Calculated properties

compound; case; method; remark; result
clean CoSi₂(111) surface with Si–Co–Si trilayer termination; "Br atom (bonded to Si and Co of the surface; one of 2 alike) of reacted SiBr4 (split into Br2Si (on Co and Si) and 2 × Br (on Co and Si)), surface coverage 0.91 nm⁻²"; RPBE ΔSCF on r²SCAN+rVV10 geometries; "its lab check passed, but had no case like this; other products may be lower"; binding energy of the Br 3d5/2 photoemission line (zero at the Fermi level, calibrated using one measured line) 68.99 eV
hydroxylated monoclinic HfO₂(-111) surface (2.3 terminal OH/nm², 2.3 bridging OH/nm²); Br atom (bonded to Si, and to 2 Hf of the surface) of intact adsorbed SiBr4, surface coverage 0.76 nm⁻²; PBEsol ΔSCF on r²SCAN+rVV10 geometries; "its lab check passed, but had no case like this; partly dissociated, with a bond stretched by over 18%; at best metastable, as a reacted form is lower"; EB(Br 3d5/2) (adsorbate-free surface E_vac = 0, calibrated to one experimental line) 73.76 eV